monoclinic W2MoSiGe5 (C2) by PW91 => formation enthalpy 0.04 eV per atom
monoclinic HfTiN2O (Cc) by DFT-PBE => formation enthalpy -1.97 eV per atom
orthorhombic Bi2PCl2I (Pmn2_1), two-dimensional (2D) nanosheet, 1L by PBE+D3(BJ) => formation enthalpy -0.55 eV per atom
rhombohedral Au2CdHfSn2 (R3m) by DFT-PBE => formation enthalpy -0.26 eV per atom
monoclinic WVS4 (C2/m) by PBE+D3(BJ) => formation enthalpy -0.97 eV per atom
monoclinic TiSnS4 (C2/m), two-dimensional (2D) nanosheet, 1L by DFT (LDA) (remark: doubtful: it includes the strain energy of another functional's geometry) => formation enthalpy -0.86 eV per atom
orthorhombic Ba10InAl10Bi (Pmm2) by r²SCAN+rVV10 => formation enthalpy -0.45 eV per atom
orthorhombic SnGe2SiO8 (Pmmm) by DFT-PBE => formation enthalpy -1.75 eV per atom
monoclinic K2La2SiC3O12 (Pm) by DFT-PBEsol => formation enthalpy -2.29 eV per atom
SnGeCr2Te6, two-dimensional (2D) nanosheet by DFT-PBEsol => formation enthalpy -0.08 eV per atom
orthorhombic PtNiCu2 (Pmm2) by DFT-PBE (remark: doubtful: it includes the strain energy of another functional's geometry) => formation enthalpy -0.02 eV per atom
marcasite-type RuAs2 by PET-OMat-S (machine-learned potential) => formation enthalpy -0.36 eV per atom
trigonal KAgBr2 (P-3m1) by DFT-PBEsol => formation enthalpy -1.08 eV per atom
cubic ordered Na0.75Li0.25H (Pm-3m) by vdW-DF-cx => formation enthalpy -0.31 eV per atom
BiSb3S3Te3 (Cm), sheet, 1 layer by DFT (LDA) => formation enthalpy -0.15 eV per atom
monoclinic ordered Au2As0.5P2.5 (Cm) by DFT (r2SCAN) => formation enthalpy -0.17 eV per atom